DFT results

## HfZrO4 (HZO) [Pc], strontium–tungsten defect pair (Sr(Hf)–W(Hf)), polar orthorhombic phase, Hf and Zr in alternate (001) planes, charge +1, spin 1/2, about C1 symmetry, nucleus: W with 7 O at 1.77 to 2.30 Å, part of the defect, 3.77 Å from the atom with the most spin
PBEsol on HSE06 geometries results
remark: transition-metal guests' couplings missed their lab check; this charge is never the stable one; the PAW potential made test molecules' isotropic parts too large; the isotropic part lacks core polarization
¹⁸³W Fermi contact coupling a_iso: -0.23 MHz